DFT results

Within LAK on r²SCAN geometries, anatase TiO2 (I41/amd) with Sb on 3.12% of the Ti sites (9.1×10²⁰ cm⁻³) (periodic array of neutral dopants, at the undoped r2SCAN lattice, no spin-orbit coupling) (remark: the same calculation in HSE06 missed its lab check) is found to have an optical effective mass for E ∥ c (pure host, rigid bands, equal electron count) of 6.08 m_0 and a Drude effective mass transverse to the c axis of the dopant-free host with the same number of electrons in rigid bands of 0.635 m_0.

Zn2SnO4 (P4122) with Ti on 6.25% of the Zn sites (1.5×10²¹ cm⁻³) (periodic array of neutral dopants, site beside 6 O, at the undoped r2SCAN lattice, site symmetry 2, no spin-orbit coupling) was studied in LAK on r²SCAN geometries (remark: the same calculation in HSE06 missed its lab check), where its optical effective mass for E ∥ c (pure host, rigid bands, equal electron count) equals 0.460 m_0 and its Drude effective mass transverse to the c axis of the dopant-free host with the same number of electrons in rigid bands equals 0.470 m_0.

Within HSE06 on r²SCAN geometries, Zn2SnO4 (P4122) with H on 3.12% of the O sites (1.5×10²¹ cm⁻³) (periodic array of neutral dopants, site beside 3 Zn and 1 Sn, at the undoped r2SCAN lattice, site symmetry 1, no spin-orbit coupling) (remark: this method missed its lab check) is found to have an optical effective mass for E ∥ c (pure host, rigid bands, equal electron count) of 0.449 m_0 and a Drude effective mass transverse to the c axis of the dopant-free host with the same number of electrons in rigid bands of 0.457 m_0.

Within LAK on r²SCAN geometries, CdS:I (wurtzite, P6₃mc) with I replacing 1.39% of the S atoms (2.8×10²⁰ cm⁻³) (neutral dopants in a periodic supercell, lattice constants fixed at the undoped r2SCAN+rVV10 values, without SOC) (remark: the same calculation in HSE06 missed its lab check) is found to have an optical effective mass for E ∥ c (pure host, rigid bands, equal electron count) of 0.300 m_0 and a Drude effective mass transverse to the c axis of the dopant-free host with the same number of electrons in rigid bands of 0.325 m_0.